Simulation summary

Sn2Zn3La3 (Cmcm, orthorhombic)
functional: r²SCAN
Im ε_inter at ħω = 3 eV: 11
Im ε_inter at ħω = 5 eV: 8.0

NiFe8 (I4/mmm, tetragonal)
functional: r²SCAN
Im ε_inter at ħω = 3 eV: 14
Im ε_inter at ħω = 5 eV: 6.0

Ta5NbMn4 (P4/mmm)
functional: r²SCAN
Im ε_inter at ħω = 0.5 eV: 39
Im ε_inter at ħω = 0.75 eV: 22
Im ε_inter at ħω = 1 eV: 28
Im ε_inter at ħω = 1.25 eV: 33
Im ε_inter at ħω = 1.5 eV: 31
Im ε_inter at ħω = 2 eV: 31

Sc4SiC2Bi (P-6m2)
functional: r²SCAN
Im ε_inter at ħω = 3 eV: 10
Im ε_inter at ħω = 5 eV: 8.4

Sc3Zr3RuBi2 (P-62m)
functional: r²SCAN
Im ε_inter at ħω = 0.5 eV: 67
Im ε_inter at ħω = 0.75 eV: 51
Im ε_inter at ħω = 1 eV: 33
Im ε_inter at ħω = 1.25 eV: 22
Im ε_inter at ħω = 1.5 eV: 23
Im ε_inter at ħω = 2 eV: 18

InPd6Sr2Si (C2/m, monoclinic)
functional: r²SCAN
Im ε_inter at ħω = 3 eV: 10
Im ε_inter at ħω = 5 eV: 3.9

InZr2Hf (P4/mmm, tetragonal)
functional: r²SCAN
Im ε_inter at ħω = 0.5 eV: 21
Im ε_inter at ħω = 0.75 eV: 35
Im ε_inter at ħω = 1 eV: 27
Im ε_inter at ħω = 1.25 eV: 29
Im ε_inter at ħω = 1.5 eV: 30
Im ε_inter at ħω = 2 eV: 22

IrNiTi (P6_3/mmc, hexagonal)
functional: r²SCAN
Im ε_inter at ħω = 3 eV: 29
Im ε_inter at ħω = 5 eV: 9.3

Al5Ni4La2 (Fmmm, orthorhombic)
functional: r²SCAN
Im ε_inter at ħω = 3 eV: 13
Im ε_inter at ħω = 5 eV: 8.4

Ni3Li5N3 (P-62m, hexagonal)
functional: r²SCAN
Im ε_inter at ħω = 0.5 eV: 2.3
Im ε_inter at ħω = 0.75 eV: 2.7
Im ε_inter at ħω = 1 eV: 4.5
Im ε_inter at ħω = 1.25 eV: 3.3
Im ε_inter at ħω = 1.5 eV: 2.8
Im ε_inter at ħω = 2 eV: 4.4

Ca2PdAg (P21/m)
functional: r²SCAN
Im ε_inter at ħω = 0.5 eV: 20
Im ε_inter at ħω = 0.75 eV: 20
Im ε_inter at ħω = 1 eV: 18
Im ε_inter at ħω = 1.25 eV: 22
Im ε_inter at ħω = 1.5 eV: 21
Im ε_inter at ħω = 2 eV: 11

InZrHf (I4mm, tetragonal)
functional: r²SCAN
Im ε_inter at ħω = 0.5 eV: 18
Im ε_inter at ħω = 0.75 eV: 30
Im ε_inter at ħω = 1 eV: 21
Im ε_inter at ħω = 1.25 eV: 20
Im ε_inter at ħω = 1.5 eV: 28
Im ε_inter at ħω = 2 eV: 23

Bi3TeS2 (P-3m1, trigonal)
functional: r2SCAN+rVV10
Im ε_inter at ħω = 3 eV: 31
Im ε_inter at ħω = 5 eV: 4.6

Ti4Ru5Ge (P4/mmm)
functional: r²SCAN
Im ε_inter at ħω = 0.5 eV: 20
Im ε_inter at ħω = 0.75 eV: 18
Im ε_inter at ħω = 1 eV: 17
Im ε_inter at ħω = 1.25 eV: 18
Im ε_inter at ħω = 1.5 eV: 24
Im ε_inter at ħω = 2 eV: 34

RuLa3C3 (Cmcm, orthorhombic)
functional: r²SCAN
Im ε_inter at ħω = 0.5 eV: 41
Im ε_inter at ħω = 0.75 eV: 22
Im ε_inter at ħω = 1 eV: 19
Im ε_inter at ħω = 1.25 eV: 14
Im ε_inter at ħω = 1.5 eV: 14
Im ε_inter at ħω = 2 eV: 11

Sn3Pt4MgLa2 (P-4m2, tetragonal)
functional: r²SCAN
Im ε_inter at ħω = 0.5 eV: 87
Im ε_inter at ħω = 0.75 eV: 49
Im ε_inter at ħω = 1 eV: 23
Im ε_inter at ħω = 1.25 eV: 17
Im ε_inter at ħω = 1.5 eV: 16
Im ε_inter at ħω = 2 eV: 12

InRhHf4 (P4/mmm, tetragonal)
functional: r²SCAN
Im ε_inter at ħω = 3 eV: 16
Im ε_inter at ħω = 5 eV: 8.9

Au3PdCa4 (Pmm2, orthorhombic)
functional: r²SCAN
Im ε_inter at ħω = 3 eV: 7.0
Im ε_inter at ħω = 5 eV: 4.3

RhSr2Ge2 (C2/m, monoclinic)
functional: r²SCAN
Im ε_inter at ħω = 3 eV: 8.7
Im ε_inter at ħω = 5 eV: 5.2

Hg2AgPd3 (Cmmm, orthorhombic)
functional: r²SCAN
Im ε_inter at ħω = 3 eV: 8.4
Im ε_inter at ħω = 5 eV: 5.2

Ag5IrLa6 (Cmmm, orthorhombic)
functional: r²SCAN
Im ε_inter at ħω = 3 eV: 8.5
Im ε_inter at ħω = 5 eV: 6.2

Ti2PSe (R3m)
functional: r²SCAN
Im ε_inter at ħω = 3 eV: 10
Im ε_inter at ħω = 5 eV: 7.3

Sr2Au4Ge3Bi (P-4m2, tetragonal)
functional: r²SCAN
Im ε_inter at ħω = 3 eV: 13
Im ε_inter at ħω = 5 eV: 6.5

BiGaPd4 (Pmna, orthorhombic)
functional: r²SCAN
Im ε_inter at ħω = 0.5 eV: 87
Im ε_inter at ħω = 0.75 eV: 72
Im ε_inter at ħω = 1 eV: 45
Im ε_inter at ħω = 1.25 eV: 30
Im ε_inter at ħω = 1.5 eV: 22
Im ε_inter at ħω = 2 eV: 18

Rh3Te2 (P21/m)
functional: r²SCAN
Im ε_inter at ħω = 3 eV: 11
Im ε_inter at ħω = 5 eV: 5.2

SrPdAl3 (Pnma)
functional: r²SCAN
Im ε_inter at ħω = 3 eV: 13
Im ε_inter at ħω = 5 eV: 5.3

Pd8Hf2P (Immm, orthorhombic)
functional: r²SCAN
Im ε_inter at ħω = 0.5 eV: 29
Im ε_inter at ħω = 0.75 eV: 27
Im ε_inter at ħω = 1 eV: 22
Im ε_inter at ħω = 1.25 eV: 19
Im ε_inter at ħω = 1.5 eV: 17
Im ε_inter at ħω = 2 eV: 18

Ni12Y2Si7 (P-6, hexagonal)
functional: r²SCAN
Im ε_inter at ħω = 3 eV: 10
Im ε_inter at ħω = 5 eV: 8.6

Y2Ni4Ga3 (Cmce)
functional: r²SCAN
Im ε_inter at ħω = 0.5 eV: 77
Im ε_inter at ħω = 0.75 eV: 55
Im ε_inter at ħω = 1 eV: 38
Im ε_inter at ħω = 1.25 eV: 27
Im ε_inter at ħω = 1.5 eV: 23
Im ε_inter at ħω = 2 eV: 18

Ni2RhPtSi2 (P4mm)
functional: r²SCAN
Im ε_inter at ħω = 0.5 eV: 11
Im ε_inter at ħω = 0.75 eV: 16
Im ε_inter at ħω = 1 eV: 17
Im ε_inter at ħω = 1.25 eV: 16
Im ε_inter at ħω = 1.5 eV: 21
Im ε_inter at ħω = 2 eV: 21

GaPd4Y5 (P4/mmm, tetragonal)
functional: r²SCAN
Im ε_inter at ħω = 3 eV: 6.6
Im ε_inter at ħω = 5 eV: 9.5

SrPd2GeSi (P4/nmm)
functional: r²SCAN
Im ε_inter at ħω = 0.5 eV: 48
Im ε_inter at ħω = 0.75 eV: 64
Im ε_inter at ħω = 1 eV: 43
Im ε_inter at ħω = 1.25 eV: 25
Im ε_inter at ħω = 1.5 eV: 19
Im ε_inter at ħω = 2 eV: 9.3